First-principles data

monoclinic HfPt₂Se₈V (space group P2/m, No. 10), ferromagnetic (100) planes stacked antiferromagnetically; HSE06+D3(BJ); total magnetic moment per atom 0.00 μB/atom
rhombohedral Hg₆Te₇Zn (space group R3m, No. 160); r2SCAN; volumetric mass density 7.421 g cm⁻³; mean nearest-neighbour (NN) spacing 2.804 Å; a 4.605 Å; c lattice constant 79.01 Å; mean distance d_avg of the 4 nearest atoms from the Zn site 2.731 Å
FeRh4In5 (space group P4/mmm), on the lattice of FeCo4In5; r2SCAN (remark: doubtful); electron spin polarization in an energy window around E_F -12.43 %
Ir3Pt2Ni (space group C2/m); r2SCAN; bulk modulus 314 GPa
BaSiH6 (space group Fm-3m); HSE06; volumetric mass density 2.064 g cm⁻³; mean nearest-neighbour (NN) spacing 1.703 Å; a 8.201 Å; average H-site bond length (first coordination sphere) 1.587 Å
SrCa4MgSe6 (space group C2/m); r2SCAN; absorption edge at α = 10 μm⁻¹ 3.621 eV; reflectance R at λ = 589 nm 17.76 %; index of refraction at 589 nm 2.457; absorption index k at 589 nm 0.000; index of refraction at 193 nm 2.247; absorption index k at 193 nm 1.777
rhombohedral ordered Cd₀.₇₅Zn₀.₂₅S (space group R3̄m, No. 166), at p = 4 GPa; HSE06; absorption edge at α = 10 μm⁻¹ 3.583 eV; reflectance R at λ = 589 nm 23.63 %; index of refraction at 589 nm 2.892; absorption index k at 589 nm 0.007; index of refraction at 193 nm 1.790; absorption index k at 193 nm 2.382
tetragonal Ag₅Al₄Co (space group P4/mmm, No. 123); BEEF-vdW; mean atomic volume 16.7 Å³ per atom
Nb3VSe10 (space group Pm), -1% biaxial strain in the (001) plane; BEEF-vdW; mean atomic volume 28.1 Å³ per atom
PdIn (space group Pm-3m), -1.5% biaxial strain in the (111) plane; LAK; mean atomic volume 18.5 Å³ per atom
cubic ORb₂ (space group Fm3̄m, No. 225), fixed K₂O cell; r2SCAN; Hill-averaged Poisson ratio 0.362; aggregate compressional wave velocity V_P 4.176 km s⁻¹; polycrystalline shear wave velocity 1.943 km s⁻¹; Debye temperature (elastic) 234.3 K
orthorhombic B₄OsU (space group Cmmm, No. 65); PBEsol; mean atomic volume 9.9 Å³ per atom
orthorhombic F₅Hf₂O (space group Immm, No. 71); SCAN+rVV10 (remark: doubtful: it includes the strain energy of another functional's geometry); formation energy per atom -3.75 eV/atom
triclinic C₂₄H₁₂Cl₄N₄O₂S₈ (space group P1̄, No. 2), at p = 1.5 GPa; rVV10; density of states within about 0.4 eV of the Fermi energy 0.076 states/eV per atom
rhombohedral MgN₂V (space group R3̄m, No. 166), FM ordering; r2SCAN (remark: doubtful); bulk modulus 221 GPa
Sn4BiAs2 (space group P1); HSE06; formation energy per atom 0.03 eV/atom
tetragonal AgGa₂Ta (space group P4/mmm, No. 123); TM; mean atomic volume 15.9 Å³ per atom
TlCrIO6 (space group C2), spins up-up-down; PBEsol+U; total magnetic moment per atom 0.07 μB/atom
In2Al3AsSb4 (space group Cm); LDA; theoretical direct band gap 0.318 eV
trigonal HfPt₂S₂Se₄ (space group P3m1, No. 156); rev-vdW-DF2; mean atomic volume 21.6 Å³ per atom
rhombohedral CaGeIn₂O₆ (space group R3̄, No. 148); PBEsol; Hill shear modulus 59.91 GPa; isotropic Young's modulus in the Voigt–Reuss–Hill (VRH) scheme 150.3 GPa; C11 271.8 GPa; C12 102.5 GPa; C13 40.18 GPa
tetragonal TaW₇ (space group P4/mmm, No. 123); N12; density of states within about 0.2 eV of the Fermi energy 0.358 states/eV per atom
trigonal I₆KSc₂ (space group P3̄1m, No. 162); PBEsol; mean atomic volume 40.9 Å³ per atom
orthorhombic B₂Pd₃ (space group Imma, No. 74); MACE-MPA-0 (machine-learned potential); formation energy per atom 0.01 eV/atom
orthorhombic Cu₃Ga₂Ni₃ (space group Pmmm, No. 47), (010) biaxial strain, ε = -1.5%; PBEsol; mean atomic volume 11.3 Å³ per atom
trigonal GaSTeTl (space group P3m1, No. 156); r2SCAN+D3(BJ); mean atomic volume 28.9 Å³ per atom
C10H10Cl2HgN6O2 (space group P-1), at 1.5 GPa; PET-OMAD-S+D3(BJ) (machine-learned potential) (remark: without LO-TO splitting); highest Γ-point phonon frequency 3330 1/cm
tetragonal FePd₇ (space group I4/mmm, No. 139); r2SCAN; density of states within about 0.2 eV of the Fermi energy 0.716 states/eV per atom; electron spin polarization in an energy window around E_F -49.45 %; maximum local spin moment 3.666 μB
orthorhombic Ba₂HfOS₃ (space group Immm, No. 71), (001) biaxial strain, ε = +0.5%; PBEsol; mean atomic volume 23.8 Å³ per atom
tetragonal MoZr₈ (space group I4/mmm, No. 139); PBEsol; density of states within about 0.2 eV of the Fermi energy 1.542 states/eV per atom
hexagonal ordered GaTe₀.₅Se₀.₅ (space group P6̄m2, No. 187), P6̄m2 ordered phase, 0% dissimilar pairs; vdW-DF-cx (remark: doubtful: it includes the strain energy of another functional's geometry); formation energy per atom -0.40 eV/atom
orthorhombic AlAs₃Ga₃P (space group Pmm2, No. 25), uniaxially strained by -3% along [100]; HSE06; theoretical VBM–CBM gap 1.60 eV